{"formula": "polar orthorhombic (Pca21) HfO2 with Ca on 6.25% of the cation sites and compensating vacancies on 3.12% of the O sites", "case": "(111) film at +2% biaxial strain, one quasi-random Hf30Ca2O62 cell", "xc": "r²SCAN+rVV10", "remark": "not checked against measurements", "orientationally averaged static dielectric constant, clamped cell": 23.7, "out-of-plane static dielectric constant at fixed strain": 23.4, "⟨ε_∞⟩": 4.60, "κ along the long axis a (static, fixed strain)": 20.5, "ε_22(0), electronic plus ionic, at fixed strain": 24.4, "static dielectric constant parallel to the polarization axis c at constant strain": 26.2}
{"formula": "SrTiO3/BaTiO3 superlattice (perovskite structure, (111) orientation)", "case": "3 and 1 cation planes in turn, stress-free, space group Cm, pseudocubic axes a ≤ b ≤ c, single domain at 0 K and fixed strain", "xc": "r²SCAN+rVV10 with PBEsol's Born charges and ε∞", "remark": "this method missed its lab check; functionals disagree over twofold along one direction; the cell is polar, so this may be a frozen ferroelectric's response; omits the quantum motion that keeps real SrTiO3 non-polar", "isotropic average of the static dielectric tensor": 205, "out-of-plane static relative permittivity": 220, "static dielectric tensor component ε_aa": 253, "static permittivity in the b direction": 196, "static dielectric tensor component ε_cc": 166}
{"formula": "Hf0.5Zr0.5O2:Ba (Pca2₁, 3.12% cation-site substitution, 1.56% of O sites vacant for charge balance)", "case": "(001) film at +1% biaxial strain, one quasi-random Zr16Hf15BaO63 cell", "xc": "r2SCAN", "remark": "not checked against measurements", "orientationally averaged static dielectric constant, clamped cell": 25.5, "out-of-plane static dielectric constant at fixed strain": 26.9, "⟨ε_∞⟩": 4.84, "κ along the long axis a (static, fixed strain)": 21.9, "ε_22(0), electronic plus ionic, at fixed strain": 27.6, "static dielectric constant parallel to the polarization axis c at constant strain": 26.9}
{"formula": "SrTiO3/LaAlO3 superlattice (perovskite structure, (111) orientation)", "case": "3 and 1 cation planes in turn, stress-free, space group P1, pseudocubic axes a ≤ b ≤ c, single domain at 0 K and fixed strain", "xc": "PBEsol", "remark": "the same calculation in r2SCAN+rVV10 missed its lab check; a very soft mode makes the permittivity uncertain normal to the layers; the cell is polar, so this may be a frozen ferroelectric's response; omits the quantum motion that keeps real SrTiO3 non-polar", "isotropic average of the static dielectric tensor": 72.4, "out-of-plane static relative permittivity": 79.3, "static dielectric tensor component ε_aa": 68.7, "static permittivity in the b direction": 76.7, "static dielectric tensor component ε_cc": 72.0}
{"formula": "monoclinic (P21/c) Hf0.5Zr0.5O2 with Al on 6.25% of the cation sites, compensating vacancies on 1.56% of the O sites and uncompensated vacancies on 1.56% of the O sites", "case": "stress-free, one quasi-random Hf15Zr15Al2O62 cell", "xc": "r²SCAN+rVV10", "remark": "not checked against measurements", "orientationally averaged static dielectric constant, clamped cell": 18.2, "⟨ε_∞⟩": 4.84, "lowest principal clamped static permittivity ε^S": 15.1, "second-largest principal static permittivity at constant strain": 18.9, "ε_max^S (static, largest principal value)": 20.5}
{"formula": "polar orthorhombic (Pca21) Hf0.5Zr0.5O2 with Se on 3.12% of the anion sites", "case": "stress-free, one quasi-random Hf16Zr16O62Se2 cell", "xc": "HSE06", "orientationally averaged static dielectric constant, clamped cell": 25.1, "κ along the long axis a (static, fixed strain)": 21.6, "ε_22(0), electronic plus ionic, at fixed strain": 25.6, "static dielectric constant parallel to the polarization axis c at constant strain": 28.0}
{"formula": "monoclinic (P21/c) Hf0.5Zr0.5O2 with S on 6.25% of the anion sites", "case": "stress-free, one quasi-random Hf16Zr16O60S4 cell", "xc": "PBEsol", "orientationally averaged static dielectric constant, clamped cell": 21.8, "lowest principal clamped static permittivity ε^S": 18.2, "second-largest principal static permittivity at constant strain": 22.4, "ε_max^S (static, largest principal value)": 24.9}
{"formula": "polar orthorhombic (Pca2_1) ZrO2, Gd on 6.25% of cation sites, Sc on 6.25% of cation sites, compensating O vacancies on 3.12% of O sites", "case": "stress-free, one quasi-random Zr28Gd2Sc2O62 cell", "xc": "PBEsol", "remark": "a more distorted form of the stress-free polar phase is lower", "orientationally averaged static dielectric constant, clamped cell": 27.6, "κ along the long axis a (static, fixed strain)": 22.7, "ε_22(0), electronic plus ionic, at fixed strain": 27.5, "static dielectric constant parallel to the polarization axis c at constant strain": 32.6}